Simulation summary

PBEsol gives Ti2RuNiAl2 (space group P-6m2) a lowest optical phonon frequency at Γ (imaginary shown as negative) of -67.53 cm-1. PBEsol predicts that Na3HCl2 (space group P-3m1) has a lowest optical phonon frequency at Γ (imaginary shown as negative) of 82.01 cm-1, a relative permittivity ε_r (electronic contribution, averaged over directions) of 2.759, a long-wavelength refractive index n_∞ averaged over polarisation directions of 1.661 and an optical birefringence (extraordinary minus ordinary) of -0.025. PET-MAD-S 1.6+D3(BJ) (machine-learned potential) predicts that ordered Cd0.625Hg0.375S (space group P3m1) (-1% biaxial strain in the (0001) plane) has a lowest optical phonon frequency at Γ (imaginary shown as negative) of 14.10 cm-1. r²SCAN gives AuAg4 (space group I4/m) (at 2.5 GPa) a lowest optical phonon frequency at Γ (imaginary shown as negative) of 89.88 cm-1.